Calculated properties

According to hybrid DFT (HSE06), a Si dangling bond with three O back-bonds plus an added F atom near the interface between SiO2 and Si(110), model 2 (3.5 Å into the amorphous SiO2 from interface 1) (remark: one site in one model; the site was built around H, so may be tight; a lower structure may be missing; not checked against measurements) has a binding energy (positive if bound) relative to a free F atom (charge 0 before and after) of 6.61 eV, a binding energy (positive if bound) relative to a free F atom (Fermi level at the VBM of Si) of 5.90 eV, a binding energy (positive if bound) relative to a free F atom (Fermi level at mid-gap of Si) of 6.46 eV and a binding energy (positive if bound) relative to a free F atom (Fermi level at the CBM of Si) of 6.61 eV. At the r2SCAN on r2SCAN+rVV10 geometries level, the reaction Ge-O + HBr → Ge-Br + H-O of one molecule with one Ge-O bond in amorphous-phase GeO2 (at one 1.75 Å bond picked as typical, with the attacked Ge bonded to 4 O, and the leaving O to 2 Ge at an angle of 135° to the bond) (remark: not checked against measurements; a learned potential made the glass) shows an energy of the molecule beside the bond before it reacts (relative to the free gas and the empty glass) of -0.20 eV. At the LAK on r2SCAN geometries level, a Zn atom (bonded to 4 O; to 5 O without the defect; 3.35 Å from the defect) at interstitial H (charge -1; as a hydroxyl; nearest metals Zn at 2.5 Å, Zn at 2.7 Å, In at 2.8 Å, Zn at 2.8 Å and In at 3.1 Å) in non-crystalline In-Zn oxide of metal composition In:Zn = 1:2 (remark: such values missed their lab check; a learned potential made the glass; it may ionize in a larger cell; metals trap two of the electrons, and in HSE06 such forms are almost never as stable as charge +1; includes a lasting rearrangement of the glass) shows a quadrupole coupling C_Q of ⁶⁷Zn of 25.3 MHz. At the G0W0@ωB97X-D3(BJ)//ωB97X-D3(BJ) level, gaseous MoCl5(SMe2) (name: pentachloro(dimethyl sulfide)molybdenum) (remark: not checked against measurements) shows a binding energy of occupied level 7 (counted from the highest, with levels of like energy grouped) of 12.5 eV, a binding energy of occupied level 8 (counted from the highest, with levels of like energy grouped) of 12.8 eV, a binding energy of occupied level 9 (counted from the highest, with levels of like energy grouped) of 13.4 eV, a binding energy of occupied level 10 (counted from the highest, with levels of like energy grouped) of 13.5 eV, a binding energy of occupied level 11 (counted from the highest, with levels of like energy grouped) of 13.7 eV and a binding energy of occupied level 12 (counted from the highest, with levels of like energy grouped) of 13.9 eV. At the PBE0-D3(BJ)/SMD//B3LYP-D4 level, the aqueous cleavage of the Si-N bond of Si(NH2)2(OH)-NHSiH3 (a cluster model of silicon nitride) by HF (4 further explicit waters, etchant at 1 mol/L, associative path) (remark: this method missed its lab check) shows a Gibbs energy of the third intermediate relative to the separated reactants (adduct, 25 °C) of -9.7 kJ/mol, a Gibbs energy of the fourth transition state relative to the separated reactants (Si-N breaks, 25 °C) of -0.4 kJ/mol and a Gibbs energy of the product complex relative to the separated reactants (25 °C) of -64.3 kJ/mol. At the rev-vdW-DF2 level, the reaction HCl* → Cl* + H* on Al/Rh-terminated RhAl(110) precovered with 6.9 Cl per nm² (1.01 nm² cell) (remark: not checked against measurements; an adsorbed state may be short-lived) shows a reaction energy (each species adsorbed separately) of -0.85 eV. At the harmonic transition-state theory on r2SCAN+rVV10//rev-vdW-DF2 level, H elimination from adsorbed SiH3CH3 to adsorbed SiH2CH3 on Si-terminated PtSi(011) (lattice axes b < a < c) carrying 17.7 Pt/nm² (1.58 nm² cell) (remark: the same calculation in rev-vdW-DF2 missed its lab check on clean surfaces' barriers; an adsorbed state may be short-lived; no saddle was found on the path) shows a log10 of the backward rate constant in s⁻¹ (300 °C, per site at unit coverages) of 2.4. According to DFT (PBEsol), the band of the antisymmetric C-H stretch of CH3 bonded to N (mixed with the C-H stretch of CH3 bonded to N; the 2nd highest in wavenumber of 3 such; 9 modes per cell) at the reacting site after the step Ti(NMe2)4 → Ti(NMe2)3* + NMe2* on Ir(111) (clean) (1.0 nm² cell) (remark: not checked against measurements; the product may have lower forms) has an infrared intensity (per cell, field normal to the surface) of 49 km/mol. According to TASK on r2SCAN+rVV10 geometries, a zero-bias MIM junction of FE ZrO2(001) (Pca2_1) with W(110) on both sides (8 cation planes thick, bcc W strained to fit the film, abrupt single-domain model, polarization counted from cubic fluorite, with 1/2 F added for each outermost cation at its top interface, polarized away from the top interface) (remark: not checked against measurements) has a shift of the top interface's electron barrier from the stoichiometric interface's of -0.32 eV. At the DFT (LDA) level, Zn-substituted polar orthorhombic Hf0.5Zr0.5O2 with Zn on 3.12% of cation sites and 1.56% of the O sites vacant to compensate it ((111) film at 0% biaxial strain, one quasi-random Zr16Hf15ZnO63 cell, uniform polarization reversal with the polar and spacer layers swapping roles) (remark: the same calculation in r2SCAN+rVV10 missed its lab check; real films switch at far lower fields) shows an intrinsic coercive field from the path's steepest slope (forward) of 11.1 MV/cm and an intrinsic coercive field from the path's steepest slope (backward) of 9.6 MV/cm. According to HSE06 (relaxed in HSE06), molecular O2 at an interstitial site in a-Ga-Zn-O (Ga:Zn atomic ratio 1:2) (at a site beside a void where it rests at charge 0 as a triplet O2 molecule, with O bonded to no metal, and O bonded to Zn at 2.49 Å) (remark: a learned potential made the glass; not checked against measurements, and a related check on crystals missed; one site in one model) has an effective correlation energy U of 0.09 eV. At the r2SCAN+rVV10 level, a 5-atom Al cluster on β-Si3N4(10-10) with 4.5 NH2 and 4.5 NH per nm² (lowest form found, unreacted with the surface) (remark: this method missed its lab check; may include a change of the surface itself) shows a binding energy per atom against isolated adatoms (positive if bound) of 1.14 eV and an energy to detach one atom as an isolated adatom of 1.17 eV. According to DFT (PBEsol), potassium diffusing interstitially in cuprite cuprous oxide (path: the lowest for long-range travel, charge +1) (remark: a rival form or path lies close; not checked against measurements) has a lowest principal value of the saddle's elastic dipole less the ground state's orientation average (positive if it expands the crystal) of -12.7 eV, a middle principal value of the saddle's elastic dipole less the ground state's orientation average (positive if it expands the crystal) of -12.2 eV and a highest principal value of the saddle's elastic dipole less the ground state's orientation average (positive if it expands the crystal) of -4.3 eV. At the r2SCAN on r2SCAN+rVV10 geometries level, an O atom (in CHO2; bonded to C, and to Y of the surface) of reacted HCOOH (split into CHO2 (on Y) and H (on O)) on fluorinated (111) surface of cubic bixbyite Y2O3 with 3.1 bridging F atoms per nm² (coverage 0.52 per nm²) (remark: other products may be lower) shows a Bader charge of O (ground state) of -1.26 e, a Bader charge of O (with the core hole, counting its charge) of -0.71 e and an adsorbate's gain of Bader electrons with the core hole (which overstates the charge transfer) of 0.15. At the HSE06-D3(BJ)//r2SCAN+rVV10 level, the ligand transfer F* + AlCl(CH3)2 → CH3* + AlFCl(CH3), which hands CH3 to a top Al atom (originally bonded to 2 O and 2 F; already with 1 CH3 in place of as many F) on F-terminated α-Al2O3(0001) (10.2 F/nm²) (1.37 nm² cell) (remark: r2SCAN+rVV10 missed its lab check on barriers; a higher saddle may lie on the way; a lower path may exist; the saddle may be that of another motion; the starting surface has a lower form) shows an activation barrier (from the adsorbed state) of 2.13 eV, a transition-state energy (relative to the separated reactants) of 0.42 eV and a reverse barrier (from the adsorbed products) of 0.76 eV. At the hybrid DFT (HSE06) level, a near-interface Ga dangling bond (3 × N back bonds) with NH2 added, Si3N4 on polar Al0.25Ga0.75N faces (0.6 Å into the Al0.25Ga0.75N from interface 1, the metal face, (0001), of Al0.25Ga0.75N against Si3N4) (remark: one site in one model; the site was built around H, so may be tight; a lower structure may be missing; the passivant also bonds to other atoms; its depth differs with its charge; not checked against measurements) shows a passivation reaction energy (negative if exothermic) exchanging atoms with N2 molecules and H2 molecules (Fermi level at mid-gap of Al0.25Ga0.75N) of -2.06 eV and a passivation reaction energy (negative if exothermic) from NH3, releasing 1/2 H2 (Fermi level at mid-gap of Al0.25Ga0.75N) of -0.95 eV.